Calculated properties

| Formula | System | Theory | Remark | Bader charge transfer from defect to electrode, in electrons gained by the electrode | Minimum Zr–Hf separation across the vacancy [Å] |
|---|---|---|---|---|---|
| vacant O site in a metal–insulator–metal structure of orthorhombic Hf₀.₅Zr₀.₅O₂ and (111)-oriented TiN electrodes with 5.6 extra O atoms per square nanometer | orthorhombic Hf₀.₅Zr₀.₅O₂ side of interface 1, 6.3 Å from the outer electrode plane, site with 2 Hf and 2 Zr nearest neighbors, sheet density 6.3×10¹³ cm⁻² | r2SCAN | one site in one model | -0.74 | 3.33 |